Compound	Method	Remark	Change in enthalpy on reaction, ΔH, at 298 K [eV]
the reaction Mo(CH2CHCH2)Cp(CO)2(g) + 9 H2O2(g) → Mo(s) + 10 CO2(g) + 14 H2(g)	ωB97M(2) with measured sublimation enthalpies	the same calculation in ωB97M-V missed its lab check	-26.51